DFT results

a-InGaZnO4 (cooling rate 270 K/ps), Ga atom (neighbours O at 1.88, 1.95, 1.99 and 1.99 Å; H at 1.68 Å; nearest metal Ga at 2.80 Å; 1.68 Å from the defect) at an O vacancy holding one H (charge -1; as H on metal; the missing O was bonded to 1 In, 1 Ga and 2 Zn; nearest metals Ga at 1.9 Å, In at 2.2 Å, Zn at 2.2 Å, Zn at 2.7 Å and Zn at 3.6 Å) | r²SCAN (remark: such values missed their lab check; a learned potential made the glass; it may ionize in a larger cell; metals trap two of the electrons, and in HSE06 such forms are almost never as stable as charge +1; the sign means little, as η is near 1) | ⁷¹Ga quadrupole coupling constant (C_Q): -7.7 MHz | EFG asymmetry parameter η: 0.95
Ga2O3 with an amorphous structure, Ga atom (bonded to 4 O at 1.80 to 1.85 Å) (the lower in coupling of 2 such), non-defective cell, melt-quench realization 4 | r²SCAN (remark: such values missed their lab check; a learned potential made the glass) | ⁷¹Ga quadrupole coupling constant (C_Q): -6.7 MHz | EFG asymmetry parameter η: 0.56
In-Ga-Zn oxide (amorphous, 2:1:1 metal atomic ratio), Ga atom (bonded to 4 O; 3.54 Å from the defect) at an O vacancy (charge +2; the missing O was bonded to 2 In and 2 Zn; nearest metals Zn at 1.8 Å, Zn at 2.1 Å, In at 2.3 Å, In at 2.7 Å and Ga at 3.3 Å) | LAK on r²SCAN geometries (remark: such values missed their lab check; a learned potential made the glass; includes a lasting rearrangement of the glass) | ⁷¹Ga quadrupole coupling constant (C_Q): 9.7 MHz
In-Ga-Zn oxide (amorphous, 10:1:1 metal atomic ratio), Ga atom (bonded to 4 O; 3.82 Å from the defect) at an O vacancy holding two H (charge 0; as two H on metals; the missing O was bonded to 2 In, 1 Ga and 1 Zn; nearest metals Ga at 2.2 Å, Zn at 2.2 Å, In at 2.2 Å, In at 2.3 Å and In at 3.6 Å) | LAK on r²SCAN geometries (remark: such values missed their lab check; a learned potential made the glass; the sign means little, as η is near 1) | ⁷¹Ga quadrupole coupling constant (C_Q): 15.7 MHz